DFT results

PBE+D3(BJ) predicts that zinc selenide (ZnSe) (P4/nmm, tetragonal) (-1.5% biaxial strain in the (001) plane) has a strain normal to the (001) plane of 2.297 %.
DFT (PBEsol) gives RuCo2Ni2Si10 (I4mm) (-0.75% biaxial strain in the (001) plane) a strain normal to the (001) plane of 0.981 %.
DFT (PBE) predicts that cobalt nickel silicide (CoNi4Si10) (I4/mmm, tetragonal) (+0.5% biaxial strain in the (001) plane) has a strain normal to the (001) plane of -0.723 %.
DFT (PBEsol) predicts that the Mn-Pt compound Mn3Pt (P-4m2, tetragonal) (-1.5% biaxial strain in the (001) plane) has a strain normal to the (001) plane of 1.184 %.
DFT (PBE) gives SrPbRu2O6 (I-42m) (+1% biaxial strain in the (001) plane) a strain normal to the (001) plane of -0.881 %.
DFT (PBEsol) predicts that barium zirconium titanium oxide (Ba3ZrTi2O9) (P4mm, tetragonal) (-3.6% biaxial strain in the (001) plane) has a strain normal to the (001) plane of 6.725 %.
PBE+D3(BJ) gives In2BiSbTe6 (R3m, rhombohedral) (-2% biaxial strain in the (001) plane) a strain normal to the (001) plane of 2.557 %.
DFT (PBEsol) gives cristobalite-type BPO4 (+1.6% biaxial strain in the (001) plane) a strain normal to the (001) plane of -0.845 %.
DFT (PBEsol) gives Ta2NbWCo12 (I4/mmm) (-0.8% biaxial strain in the (001) plane) a strain normal to the (001) plane of 0.749 %.
DFT (PBEsol) predicts that anatase (TiO2) (+1% biaxial strain in the (001) plane) has a strain normal to the (001) plane of -1.462 %.
DFT (PBEsol) predicts that Ga2PSb (P-4m2) (+1% biaxial strain in the (001) plane) has a strain normal to the (001) plane of -0.878 %.
DFT (PBEsol) predicts that Hg2Cu10Sb4S13 (I-42m, tetragonal) (-1% biaxial strain in the (001) plane) has a strain normal to the (001) plane of 1.312 %.